Calculated properties

Within r2SCAN shifted to the HSE06 gap, wolframite-type GaTaO4 (space group P2/c) is found to have a refractive index at 589 nm (along b) of 2.08, a refractive index at 589 nm (at 24° from a) of 2.13 and a refractive index at 589 nm (at 23° from c) of 2.17. HfZrCTe (space group R3m) was studied in r²SCAN, where its field gradient Vzz (Hf) equals 11.9 ×10²¹ V/m², its field gradient's asymmetry (Hf) equals 0.00, its quadrupole coupling size (Hf) equals 970 MHz, its highest NQR line (Hf) equals 208 MHz, its field gradient Vzz (Zr) equals 3.46 ×10²¹ V/m² and its field gradient's asymmetry (Zr) equals 0.00. Within r²SCAN, Sc3Ni6Ge2 (space group Im-3m) is found to have an energy of formation of -0.60 eV/atom. Within r²SCAN, TaPd4Zn5 (space group P4/mmm) is found to have an absorption of a small sphere in water (400 to 700 nm) of 22 μm²/μm³ and an absorption of a small sphere in water (700 to 1350 nm) of 4.2 μm²/μm³. Within r2SCAN+U, MnPtSbO6 (space group Pc) is found to have a nearest neighbours (Mn–O) of 1.92 Å, a nearest neighbours (Pt–O) of 1.97 Å and a nearest neighbours (Sb–O) of 1.97 Å. KHgBe2F8 (space group C2/m) was studied in r²SCAN, where its electron mass (along a) equals 9.4 m_e and its electron mass (along b) equals 16 m_e. Y6Au5 (space group Immm) was studied in r²SCAN, where its resistivity times mean free path along worst axis equals 33.7 ×10⁻¹⁶ Ω m². Within r²SCAN, Ti4Nb2In3C3 (space group C2/c) is found to have a plasma frequency of 2.49 eV, a rms Fermi velocity of 2.92 ×10⁵ m/s, a resistivity times mean free path of 25.4 ×10⁻¹⁶ Ω m², a lowest plasma frequency of 2.00 eV, a highest plasma frequency of 2.71 eV and a resistivity times mean free path along best axis of 21.6 ×10⁻¹⁶ Ω m². Within r2SCAN+rVV10, Ag3TeSe2 (space group P2_1/m) is found to have an interband ε2 (0.5 eV) of 29, an interband ε2 (0.75 eV) of 22, an interband ε2 (1 eV) of 13, an interband ε2 (1.25 eV) of 9.8, an interband ε2 (1.5 eV) of 8.7 and an interband ε2 (2 eV) of 10. Y2Rh5AgGe2 (space group P4/mbm) was studied in r²SCAN, where its interband ε2 (0.5 eV) equals 47, its interband ε2 (0.75 eV) equals 35, its interband ε2 (1 eV) equals 31, its interband ε2 (1.25 eV) equals 26, its interband ε2 (1.5 eV) equals 30 and its interband ε2 (2 eV) equals 24. LaCuI (space group P-3m1) was studied in r2SCAN+rVV10, where its mean Bader charge (La) equals 1.54 e, its mean Bader charge (Cu) equals -0.86 e and its mean Bader charge (I) equals -0.68 e. Within r²SCAN, MgZnSi2P4 (space group I-4) is found to have an electron mass (in the ab plane) of 0.30 m_e and an electron mass (along c) of 0.57 m_e.